{"compound": "WMoSe₂Te₂", "space_group": "P6̄m2", "method": "PBE+rVV10L", "mean electron effective mass [m_e]": 0.68}
{"compound": "Sc3In2N5", "space_group": "I4/mmm", "system": "+1.5% biaxial strain in the (110) plane, other dimensions held", "method": "DFT (PBEsol)", "remark": "doubtful: the gap is so narrow that the bands may be inverted", "mean electron effective mass [m_e]": 0.24}
{"compound": "MgZn₂O₃", "space_group": "Imm2", "system": "under 5 GPa pressure", "method": "vdW-DF-cx", "mean electron effective mass [m_e]": 0.24}
{"compound": "orthorhombic magnesium silicon nitride", "space_group": "Pna2₁", "system": "uniaxial strain ε = +1% along [100]", "method": "DFT (PBE)", "mean electron effective mass [m_e]": 0.35}